DFT results

r2SCAN+rVV10 predicts that the reaction O-H* + (O)2Si(SiCl3)Cl* → (O)3Si(SiCl3)* + HCl (later ligand exchange; following O-H* + Si2Cl6 → O-Si(SiCl3)Cl2* + HCl and then O-H* + O-Si(SiCl3)Cl2* → (O)2Si(SiCl3)Cl* + HCl; the grafted Si is bonded to two O of the surface; SiCl3 = trichlorosilyl) on amorphous SiO2 with 4.1 OH per nm² (1.45 nm² cell) (remark: not checked against measurements; may be largely strain; one patch of a glass that a learned potential made) has a reaction energy with products at infinite separation of 2.09 eV, a reaction energy ΔE before by-product desorption, products adsorbed of 1.85 eV and a desorption energy of the volatile product of 0.23 eV. r2SCAN+rVV10 gives the reaction NH2* + H* → NH3(g) (recombinative desorption) at an adatom and the nearest rest atom (N-H and Ga-NH2) on (0001)-oriented GaN with a surface that is 2×2 reconstructed with N adatoms and otherwise covered by adsorbed hydrogen (surface supercell of 1.05 nm²) (remark: not checked against measurements) a reaction energy with products at infinite separation of 3.22 eV, a reaction energy ΔE before by-product desorption, products adsorbed of 1.63 eV and a desorption energy of the volatile product of 1.58 eV.